{"compound": "VO2 (vanadium dioxide)", "space_group": "Fm-3m", "method": "revPBE", "density of states within about 0.2 eV of the Fermi energy [states/eV per atom]": 0.675, "average Fermi velocity [10⁵ m/s]": 1.419, "electron spin polarization in an energy window around EF [%]": 100, "largest local spin magnetic moment μ_spin [Bohr magnetons]": 1.130}
{"compound": "Se4SnTa", "space_group": "P-3m1", "system": "(0001) biaxial strain, ε = -3%", "method": "PBE+D3(BJ)", "density of states within about 0.2 eV of the Fermi energy [states/eV per atom]": 0.294, "energy relative to the unstrained structure [meV/atom]": 20.79, "mean in-plane normal stress in the tension-positive convention [GPa]": -4.962}